The reaction Al(iBu)3 → AlC8H18* + C4H8* + H* (in which further bonds part too; Al(iBu)3 = triisobutylaluminium) on clean (111) surface of copper (surface cell area 1.48 nm²) was studied in optB88-vdW//r²SCAN+rVV10 (remark: not checked against measurements; other bonds change too), where its reaction energy before product desorption, relative to the separated reactants, with the surface annealed equals -1.65 eV.
Within transition-state theory on optB88-vdW//r²SCAN+rVV10, WF6 adsorbed on a full inhibitor layer of acetylacetone (enol) (bound by Hacac → C5H7O2* + ½ H2; 2.7 per nm²), less one molecule per cell, on clean (110) surface of tungsten (1.48 nm² supercell, gas pressure 10 Pa) (remark: not checked against measurements; with estimated vibrations) is found to have a log10(θ) at adsorption-desorption equilibrium for the intact molecule, 400 °C, reactions ignored of 0.0.
Within rev-vdW-DF2//r²SCAN+rVV10, an inhibitor layer of butylsilane (bound by SiH3(nBu) + H* → SiC4H11* + H2) on amorphous HfO2 with 6.7 OH per nm² (1.19 nm² cell) (remark: r2SCAN+rVV10 missed its lab check on layers' densities and losses; one patch of a glass that a learned potential made; this layer may not form) is found to have a ΔE per molecule added, θ = 0 → 0.8 nm⁻² of -1.43 eV.
The reaction HfCl4 → HfCl3* + Cl* at a full inhibitor layer of octylphosphonic acid (bound by OctPO3H2 → PC8H18O3* + ½ H2; 5.7 per nm²) on bare Ru(0001) (1.57 nm² cell, gas at 10 Pa) was studied in transition-state theory on optB88-vdW//r²SCAN+rVV10 (remark: not checked against measurements; from a constrained structure, not a true saddle; includes a rearrangement of the surface; the final products' energy is unknown; with estimated vibrations), where its log₁₀ of the net reaction rate per surface site (s⁻¹) at 150 °C, side reactions ignored equals -41.9, its log₁₀ of the net reaction rate per surface site (s⁻¹) at 250 °C, side reactions ignored equals -34.0 and its log₁₀ of the net reaction rate per surface site (s⁻¹) at 350 °C, side reactions ignored equals -28.6.
The reaction Ru(tmm)(CO)3 → Ru(tmm)(CO)2* + CO* (Ru(tmm)(CO)3 = tricarbonyl(trimethylenemethane)ruthenium) at a full inhibitor layer of 1-octanethiol (bound by OctSH → C8H17S* + ½ H2; 5.6 per nm²), less one molecule per cell, on TiN(100) (clean surface) (surface cell area 1.78 nm²) was studied in r²SCAN+rVV10 (remark: not checked against measurements; the reference layer relaxed to a lower form), where its reaction energy from the separated reactants to the adsorbed products equals 1.59 eV.
The reaction O-[C3H9Si]* + Ni(dmap)2 → O-Ni(dmap)* + [C3H9Si]dmap (Ni(dmap)2 = bis(1-dimethylamino-2-propoxo)nickel) at a full inhibitor layer of (dimethylamino)trimethylsilane (bound by SiMe3(NMe2) + H* → SiC3H9* + C2H7N; 2.8 per nm²) on a-SiO2 slab with 4.1 surface OH per nm² (1.45 nm² supercell, gas pressure 10 Pa) was studied in transition-state theory on r²SCAN+rVV10 (remark: not checked against measurements; a higher saddle may lie on the way; one patch of a glass that a learned potential made; the slab has a lower form; with estimated vibrations), where its log10 of the rate constant of the reverse reaction in s⁻¹ at 250 °C equals 6.2 and its log10 of the reaction probability per impingement at T = 250 °C equals -29.8.